Calculated properties

According to HSE06, InCu2Ga (No. 123) (remark: doubtful: it includes the strain energy of another functional's geometry) has a mixing enthalpy with respect to Pm-3m In3Ga and Pm-3m Cu3Ga of 104.8 meV atom⁻¹. According to r²SCAN, InCu5Ga2 (No. 139) (remark: doubtful: the cell and its end members may not have kept one structure) has a mixing enthalpy with respect to Pm-3m In3Ga and Pm-3m Cu3Ga of 96.72 meV atom⁻¹.